Calculated properties

When HfTaW2Si2 [Fmm2] is calculated with PET-OMat-S (machine-learned potential), the lowest optical phonon at the zone centre (negative if imaginary) is 93.32 cm⁻¹. When wurtzite zinc(II) oxide is calculated with PET-OMat-S (machine-learned potential), the lowest optical phonon at the zone centre (negative if imaginary) is 96.74 cm⁻¹. We ran MACE-MPA-0 (machine-learned potential) on Ag10PtAu [Fmmm] (+3% biaxial strain in the (100) plane, other dimensions held) and found that its lowest optical phonon at the zone centre (negative if imaginary) is 34.85 cm⁻¹. We ran MACE-MPA-0 (machine-learned potential) on CaCo2Ge2 [I4/mmm] (lattice fixed to that of BaCo2Ge2) and found that its lowest optical phonon at the zone centre (negative if imaginary) is 41.65 cm⁻¹. We ran r2SCAN on Ag2ZnSiO4 [Pc] (+3% equibiaxial strain in (001), other strain components zero) and found that its lowest optical phonon at the zone centre (negative if imaginary) is 38.66 cm⁻¹. We ran PET-OMat-S (machine-learned potential) on Sc2Zr2CoNiZn2 [I4mm] (at 8 GPa) and found that its lowest optical phonon at the zone centre (negative if imaginary) is 95.41 cm⁻¹. When Sc3Cu2Zn [P4/mmm] (-0.5% uniaxial strain along [110]) is calculated with PBEsol, the lowest optical phonon at the zone centre (negative if imaginary) is 102.9 cm⁻¹. When NaVTe3 [C2221] is calculated with HSE06 (remark: doubtful: it relaxed to a cell whose proportions differ from the given one's by over 8%), the lowest optical phonon at the zone centre (negative if imaginary) is -25.45 cm⁻¹.